Computed values

| Formula | Symmetry | System | expt. | Functional | Remark | Result |
|---|---|---|---|---|---|---|
| CoCu | I41/amd | - | - | MACE-MPA-0 (machine-learned potential) | - | shear modulus (Hill average) 71.67 GPa; Young's modulus (Hill average) 187.1 GPa; elastic constant C11 209.9 GPa; elastic constant C12 126.8 GPa; elastic constant C13 138.3 GPa; elastic constant C33 214.3 GPa |
| TiAgCoAl | Pmmm | - | - | PET-OMat-S (machine-learned potential) | - | shear modulus (Hill average) 46.17 GPa; Young's modulus (Hill average) 124.1 GPa; Poisson's ratio (Hill average) 0.344; longitudinal speed of sound in a polycrystal 5.348 km/s; transverse speed of sound in a polycrystal 2.607 km/s; elastic Debye temperature 355.4 K |
| Al1 Fe1 La2 O6 | R-3 | - | - | PET-OMat-S (machine-learned potential) | - | shear modulus (Hill average) 90.87 GPa; Young's modulus (Hill average) 188.2 GPa; elastic constant C11 186.1 GPa; elastic constant C12 8.41 GPa; elastic constant C13 0.22 GPa; elastic constant C33 219.2 GPa |
| Ge1 O6 Zr2 | C2 | - | - | DFT-PBE | - | shear modulus (Hill average) 11.06 GPa; Young's modulus (Hill average) 22.13 GPa; Poisson's ratio (Hill average) 0.001; longitudinal speed of sound in a polycrystal 2.725 km/s; transverse speed of sound in a polycrystal 1.926 km/s |
| Ni4 Pt3 Ru1 Si8 | Pm | - | - | PET-OMat-S (machine-learned potential) | - | shear modulus (Hill average) 59.46 GPa; Young's modulus (Hill average) 159.8 GPa; Poisson's ratio (Hill average) 0.344; longitudinal speed of sound in a polycrystal 5.360 km/s; transverse speed of sound in a polycrystal 2.613 km/s; elastic Debye temperature 365.7 K |
| hexagonal-diamond Ge | - | - | Ge (Fd-3m): shear modulus = 56.4 GPa (treated as isotropic solid), Young's modulus = 138 GPa | Tersoff (force field) | - | shear modulus (Hill average) 58.08 GPa; Young's modulus (Hill average) 138.8 GPa; elastic constant C11 156.7 GPa; elastic constant C12 39.39 GPa; elastic constant C13 31.24 GPa; elastic constant C33 164.9 GPa |
| Cd2 Mg6 S5 Se3 | P3m1 | - | - | PET-OMat-S (machine-learned potential) | - | shear modulus (Hill average) 17.43 GPa; Young's modulus (Hill average) 46.84 GPa; elastic constant C11 74.64 GPa; elastic constant C12 41.23 GPa; elastic constant C13 34.16 GPa; elastic constant C33 81.02 GPa |
| InGaAl2O6 | R32 | R32 order with 100% unlike pairs | - | SevenNet-0 (machine-learned potential) | - | shear modulus (Hill average) 74.74 GPa; Young's modulus (Hill average) 199.0 GPa; highest zone-centre vibration of the computed cell 682.9 cm⁻¹; energy relative to the R3 order 28.52 meV/atom; Poisson's ratio (Hill average) 0.332; longitudinal speed of sound in a polycrystal 7.378 km/s |
| Ir1 Nb3 Si4 | Pm | - | - | PET-OMat-S (machine-learned potential) | - | shear modulus (Hill average) 56.72 GPa; Young's modulus (Hill average) 154.5 GPa; Poisson's ratio (Hill average) 0.362; longitudinal speed of sound in a polycrystal 5.737 km/s; transverse speed of sound in a polycrystal 2.668 km/s; elastic Debye temperature 361.2 K |
| ordered NbAs0.25P0.75 | C2 | - | - | SevenNet-0 (machine-learned potential) | - | shear modulus (Hill average) 62.15 GPa; Young's modulus (Hill average) 165.8 GPa; Poisson's ratio (Hill average) 0.334; longitudinal speed of sound in a polycrystal 6.096 km/s; transverse speed of sound in a polycrystal 3.044 km/s; elastic Debye temperature 397.8 K |
| Al2 O5 Si1 | Cmcm | - | Al2 O5 Si1 (sillimanite, Pnma): shear modulus = 91.5 GPa (single crystal, 298 K, isotropic average), Young's modulus = 235.9 GPa | PET-MAD-S 1.6+D3(BJ) (machine-learned potential) | - | shear modulus (Hill average) 130.5 GPa; Young's modulus (Hill average) 329.1 GPa; energy relative to the P-1 structure 112.9 meV/atom |
| Ag2 Pb1 S4 Sn1 | C2/m | - | - | PET-OMat-S (machine-learned potential) | - | shear modulus (Hill average) 17.11 GPa; Young's modulus (Hill average) 46.83 GPa; Poisson's ratio (Hill average) 0.368; longitudinal speed of sound in a polycrystal 3.564 km/s; transverse speed of sound in a polycrystal 1.627 km/s; elastic Debye temperature 196.3 K |
| Al2 La1 O6 Y1 | P4/mmm | - | - | SevenNet-l3i5 (machine-learned potential) | - | shear modulus (Hill average) 115.0 GPa; Young's modulus (Hill average) 289.2 GPa; elastic constant C11 316.4 GPa; elastic constant C12 143.2 GPa; elastic constant C13 136.6 GPa; elastic constant C33 320.8 GPa |
| Cd5Zn3Te8 | Cm | - | - | PET-MAD-S 1.6 (machine-learned potential) | - | shear modulus (Hill average) 16.19 GPa; Young's modulus (Hill average) 42.89 GPa; Poisson's ratio (Hill average) 0.325; longitudinal speed of sound in a polycrystal 3.315 km/s; transverse speed of sound in a polycrystal 1.689 km/s; elastic Debye temperature 176.5 K |
| Bi1 Cs1 H6 Mg1 | P3m1 | - | - | DFT (r2SCAN) | doubtful: the cell is unstable against strain in DFT | shear modulus (Hill average) 3.07 GPa; Young's modulus (Hill average) 8.25 GPa; elastic constant C11 12.79 GPa; elastic constant C12 8.38 GPa; elastic constant C13 5.82 GPa; elastic constant C33 14.25 GPa |
| Hg6 S1 Se5 | R3 | - | - | SevenNet-l3i5 (machine-learned potential) | - | shear modulus (Hill average) 11.77 GPa; Young's modulus (Hill average) 32.35 GPa; elastic constant C11 59.36 GPa; elastic constant C12 38.00 GPa; elastic constant C13 31.35 GPa; elastic constant C33 66.70 GPa |
| Fe4CoPd5 | P4/mmm | - | - | EAM (force field) | - | shear modulus (Hill average) 56.83 GPa; Young's modulus (Hill average) 154.1 GPa; elastic constant C11 273.1 GPa; elastic constant C12 108.5 GPa; elastic constant C13 159.6 GPa; elastic constant C33 205.1 GPa |
| Ca1 Lu2 S4 | Fd-3m | - | - | DFT-PBE | - | shear modulus (Hill average) 15.73 GPa; Young's modulus (Hill average) 43.46 GPa; elastic constant C11 70.93 GPa; elastic constant C12 56.19 GPa; elastic constant C44 25.97 GPa |
| ordered Sc0.5In0.5N | C2/m | - | - | PET-MAD-S 1.6 (machine-learned potential) | - | shear modulus (Hill average) 118.5 GPa; Young's modulus (Hill average) 295.2 GPa; Poisson's ratio (Hill average) 0.245; longitudinal speed of sound in a polycrystal 7.336 km/s; transverse speed of sound in a polycrystal 4.261 km/s; elastic Debye temperature 615.8 K |
| Al2 C1 Te1 | R3m | - | - | PET-OMat-S (machine-learned potential) | - | shear modulus (Hill average) 34.25 GPa; Young's modulus (Hill average) 86.05 GPa; elastic constant C11 144.8 GPa; elastic constant C12 30.20 GPa; elastic constant C13 25.34 GPa; elastic constant C33 91.15 GPa |
| K2 O4 W1 | Fd-3m | - | - | PET-OMat-S (machine-learned potential) | - | shear modulus (Hill average) 16.74 GPa; Young's modulus (Hill average) 43.64 GPa; elastic constant C11 68.94 GPa; elastic constant C12 20.93 GPa; elastic constant C44 13.11 GPa |
| Al4 Au4 Ba1 Ti1 | P4mm | - | - | PET-OMat-S (machine-learned potential) | - | shear modulus (Hill average) 7.01 GPa; Young's modulus (Hill average) 20.39 GPa; elastic constant C11 107.3 GPa; elastic constant C12 54.57 GPa; elastic constant C13 66.95 GPa; elastic constant C33 88.55 GPa |
| MgCdSe2 | P3m1 | - | - | PET-OMAD-S (machine-learned potential) | - | shear modulus (Hill average) 12.70 GPa; Young's modulus (Hill average) 34.98 GPa; elastic constant C11 65.47 GPa; elastic constant C12 42.02 GPa; elastic constant C13 34.58 GPa; elastic constant C33 73.25 GPa |
| As1 In3 N1 Sb1 | P3m1 | - | - | PET-MAD-S 1.6 (machine-learned potential) | - | shear modulus (Hill average) 21.35 GPa; Young's modulus (Hill average) 57.29 GPa; elastic constant C11 82.78 GPa; elastic constant C12 44.98 GPa; elastic constant C13 42.67 GPa; elastic constant C33 124.5 GPa |
| Ga1 Hf6 Pb1 | Pm-3 | - | - | MACE-MPA-0 (machine-learned potential) | - | shear modulus (Hill average) 46.13 GPa; Young's modulus (Hill average) 117.3 GPa; elastic constant C11 162.9 GPa; elastic constant C12 46.55 GPa; elastic constant C44 39.48 GPa; Poisson's ratio (Hill average) 0.271 |
| Ba1 P2 Pb2 | P-3m1 | - | - | PET-OMat-S (machine-learned potential) | - | shear modulus (Hill average) 11.54 GPa; Young's modulus (Hill average) 30.70 GPa; elastic constant C11 61.47 GPa; elastic constant C12 22.34 GPa; elastic constant C13 9.35 GPa; elastic constant C33 65.78 GPa |
| rock-salt NiH | - | - | - | MACE-MPA-0 (machine-learned potential) | - | shear modulus (Hill average) 59.33 GPa; Young's modulus (Hill average) 161.3 GPa; elastic constant C11 245.7 GPa; elastic constant C12 163.5 GPa; elastic constant C44 75.90 GPa; Poisson's ratio (Hill average) 0.359 |
| Mn3Fe9Co4 | Pmmm | - | - | MEAM (force field) | - | shear modulus (Hill average) 77.06 GPa; Young's modulus (Hill average) 203.1 GPa; Poisson's ratio (Hill average) 0.318; longitudinal speed of sound in a polycrystal 6.008 km/s; transverse speed of sound in a polycrystal 3.106 km/s; elastic Debye temperature 455.5 K |
| Ga1 In1 P1 Sb1 | Pmm2 | in the InGaAsSb lattice | - | DFT-PBEsol | - | shear modulus (Hill average) 28.96 GPa; Young's modulus (Hill average) 71.15 GPa; Poisson's ratio (Hill average) 0.229; longitudinal speed of sound in a polycrystal 4.086 km/s; transverse speed of sound in a polycrystal 2.424 km/s; elastic Debye temperature 261.9 K |
| Li3 S5 Se1 V3 | Cm | - | - | PET-OMAD-S (machine-learned potential) | - | shear modulus (Hill average) 43.33 GPa; Young's modulus (Hill average) 108.2 GPa |
| C1 Ge1 W2 | P63/mmc | - | - | MACE-MPA-0 (machine-learned potential) | - | shear modulus (Hill average) 82.01 GPa; Young's modulus (Hill average) 219.6 GPa; elastic constant C11 330.1 GPa; elastic constant C12 151.8 GPa; elastic constant C13 189.3 GPa; elastic constant C33 322.9 GPa |
| Ca1 Mg4 Ta1 | P-6m2 | - | - | MACE-MPA-0 (machine-learned potential) | - | shear modulus (Hill average) 11.23 GPa; Young's modulus (Hill average) 30.60 GPa; elastic constant C11 75.32 GPa; elastic constant C12 26.87 GPa; elastic constant C13 21.59 GPa; elastic constant C33 49.87 GPa |